{"compound": "(001)-oriented polar orthorhombic Hf0.5Zr0.5O2 (space group Pca2_1) between short-circuited (110)-oriented molybdenum electrodes", "system": "8 cation planes thick, ordered alloy, bcc Mo strained to fit the film, abrupt single-domain model, polarization counted from cubic fluorite, with 1/2 O removed for each outermost cation at its top interface, polarized away from the top interface", "method": "PBEsol on r2SCAN+rVV10 geometries", "remark": "not checked against measurements", "electron barrier shift ΔΦe at the upper interface (nonstoichiometric minus stoichiometric) [eV]": -0.12}
{"compound": "(001)-oriented polar orthorhombic Hf0.5Zr0.5O2 (space group Pca2_1) between short-circuited (110)-oriented tungsten electrodes", "system": "8 cation planes thick, ordered alloy, bcc W strained to fit the film, abrupt single-domain model, polarization counted from cubic fluorite, with 1/6 O added for each outermost cation at its top interface, polarized away from the top interface", "method": "LDA on r2SCAN+rVV10 geometries", "remark": "not checked against measurements", "electron barrier shift ΔΦe at the upper interface (nonstoichiometric minus stoichiometric) [eV]": -0.02}